First-principles data

crystal & case & theory & remark & segregation energy of In from the film's middle, negative if favorable [eV per In] \\
\hline
a free-standing (001) film of 6 cation layers cut from monoclinic (P21/c) ZrO2 & 2×1 cell, bare, doped with 2 In for Zr and 1 O vacancy per 54 Å² cell, dopants in the outermost cation layer & r²SCAN+rVV10 & this method missed its lab check; the doped film is only metastable with the dopants in the middle & -0.783 \\